Simulation summary

* 3C-SiC in F-43m: PET-OMat-S (machine-learned potential) (remark: doubtful: it includes the strain energy of another functional's geometry) relative total energy (P3m1 phase taken as zero) -785.7 meV atom⁻¹